With PET-OMat-S (machine-learned potential), we obtain for a neutral Zn vacancy in LaZnPS (R-3m) (32-atom cell, from the pure elements) an energy of formation of 2.2 eV.

With HSE06, we obtain for a (11-20)-oriented Ba2PtPdGa6 surface (R-3m) (slab thickness = 9.8 Å) (remark: doubtful: it includes the strain energy of another functional's geometry) a surface energy γ of 0.8 J/m².

With PBEsol, we obtain for La2Y4Li5Ag (I4/mmm) a formation energy from the elements of 0.1 eV/atom.

With r2SCAN+D3(BJ), we obtain for a neutral carbon-site vacancy in ZnC (P-3m1) (36-site supercell) (remark: doubtful) a mean density of states in a window of roughly ±0.4 eV centred on EF of 0.200 states/eV per atom.

With HSE06, we obtain for a (110)-oriented TaNbWMo surface (P4mm) (slab thickness = 9.0 Å) (remark: doubtful: it includes the strain energy of another functional's geometry) a surface energy γ of 3.0 J/m².

With HSE06, we obtain for a (110) surface slab of ordered CoGa0.5Al0.5 (roughly 8 Å in thickness, outermost Al sites occupied by Hf) a vacuum work function of 4.4 eV.

Calculations on beryllium substituting for zinc in zinc orthosilicate-II (on 1 of 8 sublattice sites) with r2SCAN+D3(BJ) yield a substitutional energy of -2.1 eV.

Calculations on Ba2CaIn2Sb4 (C2/m) with HSEsol+SOC yield a calculated band-gap energy of 0.0 eV.

Calculations on Mn2Ta2O7 (C2/m) with r2SCAN (remark: not the ground state) yield a lattice constant a of 6.614 Å, a unit-cell edge length b of 8.950 Å and a unit cell dimension c of 5.367 Å.

With r2SCAN+SOC, we obtain for a neutral magnesium antisite on the copper site (site 3 of 3) in Mg4RhCu3 (P4/mmm) (32-site supercell) a mean density of states in a window of roughly ±0.4 eV centred on EF of 0.381 states/eV per atom.

With r2SCAN, we obtain for selenium substituting for carbon in Cr4AuGaC2 (P-6m2) (on 1 of 8 sublattice sites) (remark: doubtful) a spin polarization ratio near the Fermi energy of -0.17 %, a M_tot per cell of 7.37 μ_B and a maximum spin magnetic moment on a single atom of 2.685 μ_B.

With r2SCAN+SOC, we obtain for a neutral iridium-site vacancy in TaMoIr2 (P4/mmm) (32-atom supercell, referenced to the pure elements) an energy of formation of 3.7 eV.

With vdW-DF3-opt1, we obtain for a neutral lead-site vacancy in Pb2CdSnSe4 (R-3m) (32-atom supercell, referenced to the pure elements) (remark: doubtful: it includes the strain energy of another functional's geometry) an energy of formation of 1.8 eV.

With HSE06, we obtain for a neutral gallium-site vacancy in Sc2CoGa (P4/mmm) (32-site supercell) a mean density of states in a window of roughly ±0.4 eV centred on EF of 0.346 states/eV per atom, a spin polarization ratio near the Fermi energy of 22.81 %, a M_tot per cell of 7.678 μ_B and a maximum spin magnetic moment on a single atom of 1.773 μ_B.

With HSE06, we obtain for CsRbSn2Bi2 (Cm) (remark: doubtful: it includes the strain energy of another functional's geometry) a CsSnBi–RbSnBi mixing energy (P63mc endmembers as reference) of 1.301 meV atom⁻¹.

As measured, undoped GaSb (zinc-blende, F-43m) has a band gap of 0.68 eV (direct). Calculations on bromine substituting for antimony in cubic gallium(III) antimonide (on 1 of 16 sublattice sites) with B3PW91 yield a calculated largest gap near EF of 0.273 eV and a calculated electronic gap between occupied and empty levels of 0.000 eV.

With PBEsol, we obtain for NiPo (P63/mmc) a mean density of states in a window of roughly ±0.4 eV centred on EF of 0.630 states/eV per atom.

With r2SCAN, we obtain for CdHg6SeTe4S2 (Cm) a formation energy from the elements of -0.3 eV/atom.

With LDA, we obtain for selenium substituting for nitrogen in MgCN2 (magnesium carbodiimide) (R-3m) (on 1 of 32 sublattice sites) a M_tot per cell of 1 μ_B and a maximum spin magnetic moment on a single atom of 0.223 μ_B.

Calculations on a freestanding sheet of InSb3STe5 (Cm) (2-layer slab) with r2SCAN+D4 yield a calculated lowest direct band-gap energy E_dir of 0.626 eV.

With vdW-DF-C09, we obtain for a sheet of AlSCl (P3m1) (1 layer) (remark: doubtful) an electron affinity (EA) of 4.1 eV.

With PBEsol, we obtain for a neutral boron-site vacancy (site 6 of 8) in Fe5Co3B8 (Pm) (32-atom supercell, referenced to the pure elements) an energy of formation of 1.5 eV.

Calculations on the (001) surface of Mg4VO5 (I4/m) (8.5 Å film) with r2SCAN+D3(BJ)-ATM (remark: not the ground state) yield a maximum spin magnetic moment on a single atom of 2.376 μ_B.

Calculations on In2Ga2As3Sb (Cm) with SevenNet-l3i5 (machine-learned potential) yield a bulk modulus K of 46 GPa.

With HSE03, we obtain for a (010)-oriented NbMo5 surface (C2/m) (slab thickness = 4.5 Å) a mean density of states in a window of roughly ±0.2 eV centred on EF of 0.994 states/eV per atom.

Calculations on tin substituting for phosphorus (site 2 of 2) in Al2NP (P3m1) (on 1 of 8 sublattice sites) with PBEsol (remark: doubtful) yield a M_tot per cell of 0.102 μ_B and a maximum spin magnetic moment on a single atom of 0.006 μ_B.

With SOGGA, we obtain for barium substituting for potassium in KLa2TaO6 (R3) (on 1 of 4 sublattice sites) (remark: doubtful: it includes the strain energy of another functional's geometry) a substitutional energy of -0.7 eV.

Calculations on Ru6Cu2IrCo6 (Cm) with PET-OMat-S (machine-learned potential) (remark: not the ground state) yield a Voigt–Reuss–Hill shear modulus of 109.2 GPa, a Young's modulus (Voigt–Reuss–Hill average) of 276.8 GPa, a frequency of the highest optical mode at Γ in the computed cell of 247.5 1/cm, a Ru2IrCo2–Ru2CuCo2 mixing energy (R3m endmembers as reference) of 21.76 meV atom⁻¹, an isotropic Poisson ratio (VRH) of 0.267 and a longitudinal sound velocity vl (polycrystalline) of 5.524 km s⁻¹.

With r2SCAN+rVV10, we obtain for a (0001)-oriented Ni3Fe surface (P63/mmc) (slab thickness = 4.0 Å) a surface energy γ of 2.5 J/m².

With r2SCAN, we obtain for ScPt2Zn (I-4m2) a mean density of states in a window of roughly ±0.4 eV centred on EF of 0.322 states/eV per atom.

Calculations on the (10-10) surface of Ta2Nb (P-3m1) (4.0 Å film) with PBEsol+DMFT yield a largest persistent d-electron local moment in the paramagnet of 0.256 μ_B, a maximum instantaneous local moment of a d shell of 1.748 μ_B and a quasiparticle mass renormalization of 1.076.

Calculations on the (10-10) surface of SrAgIn (P-62m) (6.7 Å film) with EV93 (remark: doubtful) yield a mean density of states in a window of roughly ±0.2 eV centred on EF of 0.548 states/eV per atom.